Within r2SCAN0, KAuI2 (P63/mmc) is found to have a computed bandgap of 5.1 eV.
Within HSE06, ScAlGa (Cmcm) is found to have a computed bandgap of 0.0 eV.